Simulation summary

Task: estimate the DFT (PBE) result for the neutral O_i defect in CuIn2O4 (Fd-3m, cubic) (28-atom cell, from the pure elements).
Answer: formation energy 1.4 eV

Q: What does DFT (PBEsol) give for an atomically thin sheet of ZrSnS2Se2 (Pm, monoclinic) (1 layer) (remark: doubtful)?
A: The work function is 6.0 eV.

Task: estimate the vdW-DF-C09 result for Pd3Pt3Ga2 (Fmmm, orthorhombic) (remark: doubtful: it includes the strain energy of another functional's geometry).
Answer: formation energy -0.4 eV per atom

Task: estimate the rev-vdW-DF2 result for Hf3SiO8 (Immm, orthorhombic) (remark: doubtful: it includes the strain energy of another functional's geometry).
Answer: formation energy -3.4 eV per atom

Task: estimate the DFT-LDA result for Ga4AlPAs4 (Cm, monoclinic).
Answer: calculated smallest direct gap 0.953 eV

Q: What does DFT (PBE) give for the N_O defect in RbLaO2 (R-3m, rhombohedral) (1 in 14)?
A: The net spin moment of the cell is 0.999 μB.

Task: estimate the r2SCAN+rVV10 result for the (11-20) surface of In2PSb (P3m1) (4.4 Å film).
Answer: calculated band gap 1.8 eV

Task: estimate the HSE06@PBE result for a CdZnS2(11-20) slab (P3m1, trigonal) (7.9 Å film).
Answer: calculated smallest direct gap 3.161 eV

Task: estimate the PBE+D3(BJ) result for a sheet of AgInI4 (P2/m) (1 layer).
Answer: formation energy -0.6 eV per atom

Task: estimate the DFT (PBEsol) result for TaNbTe5Se3 (P1).
Answer: density of states within about 0.4 eV of the Fermi level 0.328 states/eV per atom and energy of mixing from TaNbTe8 and TaNbSe8 in the P422 structure -1.783 meV/atom

Task: estimate the DFT (PBE) result for a Ru2Al3(0 0 1) slab (I4/mmm, tetragonal) (14.4 Å film).
Answer: mean distance to the nearest neighbour 2.543 Å, distance between the film's outermost nuclei 12.61 Å and shortest distance between two atoms 2.489 Å

Q: What does HSE03 give for the neutral Ti_i defect in TiSiC2 (R3m, rhombohedral) (28-atom cell)?
A: The calculated widest gap near the Fermi level is 0.662 eV and the calculated gap between filled and empty levels is 0.000 eV.

Q: What does HSE06@PBE give for a diamond cubic silicon(0 0 1) slab (Fd-3m, cubic) (9.5 Å film, hydrogen-capped)?
A: The calculated band gap is 2.0 eV.
Experiment gives bulk Si (crystalline, Fd-3m) a band gap of 1.1 eV.

Task: estimate the DFT (PBEsol) result for PbSiC2 (R3m, rhombohedral).
Answer: calculated smallest direct gap 0.854 eV

Q: What does PET-OMAD-S (machine-learned potential) give for a hexagonal close-packed palladium(0001) slab (13.7 Å film)?
A: The surface energy is 1.5 J/m².
In experiments on Pd (fcc, Fm-3m), the mean surface energy is 2.1 J/m².

Task: estimate the PET-OMat-S (machine-learned potential) result for a Be2YTaSi2(11-20) slab (P-3m1, trigonal) (7.4 Å film).
Answer: surface energy 1.6 J/m²